Nb2N [P-31m], Sb migration by the interstitial mechanism by optB86b-vdW on r2SCAN geometries (remark: not checked against measurements; a lower, disordered structure isn't counted) -> Em in the (001) plane 0.68 eV, migration barrier in all three dimensions 2.04 eV, transition-state solution energy of Sb, highest saddle, vs. elemental bulk Sb 8.62 eV, ΔE (true interstitial − most stable form, on a host atom's site) 0.22 eV, diffusion barrier between interstitial sites, excluding paths that rest on a host atom's site 0.46 eV
diffusion of the pair of substitutional Cl and a vacancy on Sc sites in bulk L12 Al3Sc by DFT (r2SCAN) (remark: not checked against measurements; a path might leave an antisite behind) -> migration activation energy 2.52 eV
MoN [Pnma], Pd migration by the vacancy mechanism, on Mo's site, paired with a vacancy of Mo, axes b < c < a by optB86b-vdW on r2SCAN geometries (remark: not checked against measurements; the perfect host can distort, which makes this less sure; a structure wasn't relaxed in its final electronic state; activation energies built on it missed their lab check) -> migration barrier Em (∥ [010]) 2.81 eV, upper bound on the barrier to 3D long-range migration, Em 2.93 eV, highest saddle-point energy for solute jumps, relative to the most stable solute–vacancy pair 0.77 eV
trigonal Ni2Al3 [P-3m1], vacancy-assisted Sc migration, Al-site substitutional–vacancy pair, vacancy also on the Al site by DFT (r2SCAN) (remark: not checked against measurements; an upper bound; activation energies built on it missed their lab check) -> Em in the (001) plane 1.46 eV, upper bound on the barrier to 3D long-range migration, Em 1.80 eV, highest saddle-point energy for solute jumps, relative to the most stable solute–vacancy pair 0.21 eV
cubic RuAl [Pm-3m], vacancy-assisted Rh migration, Ru-site substitutional–vacancy pair, vacancy also on the Ru site by optB86b-vdW on r2SCAN geometries (remark: not checked against measurements; activation energies built on it missed their lab check) -> migration barrier in all three dimensions 2.18 eV, highest saddle-point energy for solute jumps, relative to the most stable solute–vacancy pair 2.15 eV
diffusion of the pair of substitutional B and a vacancy on Si sites along the (101) twin boundary in MnP-type NiSi by RPBE (remark: not checked against measurements) -> [010] migration barrier 1.03 eV, [-101] migration barrier 1.35 eV, lowest-direction migration energy relative to bulk 0.25 eV, migration barrier in the easiest direction minus the bulk's, plus the segregation energy 0.20 eV
tetragonal Nb4N3 [I4/mmm], diffusion of interstitial Pt by RPBE on r2SCAN geometries (remark: not checked against measurements) -> Em in the (001) plane 3.22 eV, upper bound on the barrier to 3D long-range migration, Em 3.72 eV, transition-state solution energy of Pt, highest saddle, vs. elemental bulk Pt 7.02 eV
hexagonal Os [P6_3/mmc], vacancy-assisted Ti migration, Os-site substitutional–vacancy pair, vacancy also on the Os site by RPBE on r2SCAN geometries (remark: not checked against measurements) -> Em in the (001) plane 2.96 eV, upper bound on the barrier to 3D long-range migration, Em 3.06 eV, highest saddle-point energy for solute jumps, relative to the most stable solute–vacancy pair 1.42 eV, binding energy of the solute–vacancy pair (positive values mean binding) 0.08 eV
diffusion of the Si vacancy along the coincidence interface of C54 TiSi2(001) with Ta-terminated WC-type TaN(0001), surface unit cell ratio 7:19, rotation angle 4.2°, TaN strain -1.2% and -1.8%, axis convention a < b < c by DFT (r2SCAN) (remark: this method missed its lab check; an idealized interface; the host has moments that may be an artifact) -> [110] migration barrier 0.84 eV, in-plane diffusion barrier normal to [110] 0.84 eV, lowest-direction migration energy relative to bulk 0.45 eV, migration barrier in the easiest direction minus the bulk's, plus the segregation energy -1.11 eV
rock-salt TaC [Fm-3m], vacancy-assisted diffusion of substitutional Cu on Ta sites, path: the lowest for long-range travel by RPBE (remark: not checked against measurements) -> migration barrier Em 3.89 eV
cubic RuTi [Pm-3m], vacancy-assisted In migration, Ti-site substitutional–vacancy pair, vacancy also on the Ti site by optB86b-vdW on r2SCAN geometries (remark: not checked against measurements; an upper bound; activation energies built on it missed their lab check) -> migration barrier in all three dimensions 2.52 eV, highest saddle-point energy for solute jumps, relative to the most stable solute–vacancy pair 2.30 eV
PtAl2 [Fm-3m], Ga migration by the vacancy mechanism, on Al's site, paired with a vacancy of Al by optB86b-vdW on r2SCAN geometries (remark: not checked against measurements; activation energies built on it missed their lab check) -> migration barrier in all three dimensions 0.94 eV, highest saddle-point energy for solute jumps, relative to the most stable solute–vacancy pair 0.79 eV
CuAu-type In0.5Ga0.5As, diffusion of interstitial Br, an ordered alloy, path: the lowest for long-range travel within one plane, charge -1 by DFT (PBEsol) (remark: not checked against measurements) -> migration barrier Em 0.96 eV, volume of migration, defined as +∂Em/∂p 8.5 Å^3, biaxial strain sensitivity of the activation energy for migration, (001) plane, tension positive -62 meV/%, (∂Em/∂ε)_min over orientations, uniaxial stress along [100] in the tetragonal setting, tension positive -97 meV/%, max. dE_m/dε over orientations (uniaxial stress ∥ [100], tetragonal cell, tensile ε > 0) 40 meV/%
hexagonal NbSi2 [P6_222], diffusion of interstitial Ga by DFT (r2SCAN) (remark: not checked against measurements) -> migration barrier Em (∥ [001]) 0.67 eV, migration barrier in all three dimensions 0.70 eV, transition-state solution energy of Ga, highest saddle, vs. elemental bulk Ga 4.13 eV
cubic ZrN [Fm-3m], diffusion of interstitial Re by PBEsol on r2SCAN geometries (remark: not checked against measurements) -> migration barrier in all three dimensions 1.35 eV, transition-state solution energy of Re, highest saddle, vs. elemental bulk Re 11.57 eV
diffusion of the interstitial O along the coincidence interface of NiAl(110) with O-terminated α-quartz SiO2(0001), 15:8 lattice match, 30° rotation, strains of 2.9% and 0.8% in SiO2 by DFT (r2SCAN) (remark: this method missed its lab check; an idealized interface; some host atoms leave their sites in the lowest form) -> [001] migration barrier 2.03 eV, [1-10] migration barrier 2.03 eV, lowest-direction migration energy relative to bulk 1.97 eV, migration barrier in the easiest direction minus the bulk's, plus the segregation energy -1.41 eV
cubic NbC [Fm-3m], vacancy-assisted Ca migration, Nb-site substitutional–vacancy pair, vacancy also on the Nb site by RPBE on r2SCAN geometries (remark: not checked against measurements; the ideal crystal is unstable in this method; activation energies built on it missed their lab check) -> migration barrier in all three dimensions 4.77 eV, highest saddle-point energy for solute jumps, relative to the most stable solute–vacancy pair 3.51 eV
orthorhombic IrSi [Pnma], diffusion of interstitial Mg, lattice parameters b < a < c by optB86b-vdW on r2SCAN geometries (remark: not checked against measurements) -> migration barrier Em (∥ [010]) 1.15 eV, Em in the (100) plane 1.63 eV, migration barrier in all three dimensions 2.09 eV, transition-state solution energy of Mg, highest saddle, vs. elemental bulk Mg 2.63 eV, ΔE (true interstitial − most stable form, on a host atom's site) 0.88 eV, diffusion barrier between interstitial sites, excluding paths that rest on a host atom's site 0.75 eV
cubic ZrC [Fm-3m], diffusion of interstitial Sn by optB86b-vdW on r2SCAN geometries (remark: not checked against measurements) -> migration barrier in all three dimensions 3.76 eV, transition-state solution energy of Sn, highest saddle, vs. elemental bulk Sn 12.19 eV, ΔE (true interstitial − most stable form, on a host atom's site) 2.31 eV, diffusion barrier between interstitial sites, excluding paths that rest on a host atom's site 1.45 eV
hexagonal TiB2 [P6/mmm], vacancy-assisted Sc migration, Ti-site substitutional–vacancy pair, vacancy also on the Ti site by PBEsol on r2SCAN geometries (remark: not checked against measurements; activation energies built on it missed their lab check) -> Em in the (001) plane 6.16 eV, upper bound on the barrier to 3D long-range migration, Em 9.38 eV, highest saddle-point energy for solute jumps, relative to the most stable solute–vacancy pair 5.33 eV
diffusion of the interstitial C along the coincidence interface of C54 TiSi2(001) with Ru(0001), matched at 1:3 surface cells, rotated by 29.9°, Ru strained by 2% and 1.4%, with a the shortest axis and c the longest by DFT (r2SCAN) (remark: this method missed its lab check; an idealized interface) -> [110] migration barrier 1.26 eV, in-plane diffusion barrier normal to [110] 1.50 eV, lowest-direction migration energy relative to bulk 0.28 eV, migration barrier in the easiest direction minus the bulk's, plus the segregation energy -0.44 eV
Ru2Al3 [I4/mmm], Os migration by the vacancy mechanism, on Al's site, paired with a vacancy of Al by DFT (r2SCAN) (remark: not checked against measurements; an upper bound; activation energies built on it missed their lab check) -> Em in the (001) plane 1.08 eV, upper bound on the barrier to 3D long-range migration, Em 2.89 eV, highest saddle-point energy for solute jumps, relative to the most stable solute–vacancy pair 0.74 eV
diffusion of the O interstitial or interstitialcy along the Σ7 (21-30) twin boundary in WC-type TaN by DFT (PBEsol) (remark: not checked against measurements) -> [0001] migration barrier 1.51 eV, [4-510] migration barrier 4.27 eV, lowest-direction migration energy relative to bulk -2.08 eV, migration barrier in the easiest direction minus the bulk's, plus the segregation energy -6.10 eV
GaP, diffusion of interstitial Ar, path: the lowest for long-range travel, charge 0 by DFT (r2SCAN) (remark: not checked against measurements) -> migration barrier Em 0.84 eV, volume of migration, defined as +∂Em/∂p 2.8 Å^3, strain derivative of the migration barrier for biaxial strain in the (001) plane (tensile positive), minimum over orientations -20 meV/%, strain derivative of the migration barrier for biaxial strain in the (001) plane (tensile positive), maximum over orientations -17 meV/%, min. dE_m/dε over orientations (uniaxial stress ∥ [110], tensile ε > 0) -66 meV/%, maximum strain derivative of the migration barrier over orientations, uniaxial stress along [110] (tensile strain positive) 50 meV/%